## Ac1 Na1 Se1 Te1 [R3m, #160]
GGA-PBEsol results
remark: without LO-TO splitting
highest phonon wavenumber at q = 0 (without LO–TO splitting): 150 cm⁻¹

## Ge3 Pb1 [I-42d, #122]
PET-OMAD-S (machine-learned potential) results
heat of formation: 0.15 eV per atom